[DFT (r2SCAN)] La3IO8 (space group Cmcm): m_e* along c = 0.65 m0, electron effective mass along [010] = 1.3 m0, m_e* along a = 1.8 m0
[DFT (r2SCAN)] orthorhombic LiKGeO₃ (space group Cmcm, #63): m_e* along c = 0.37 m0, m_e* along a = 0.57 m0, electron effective mass along [010] = 0.64 m0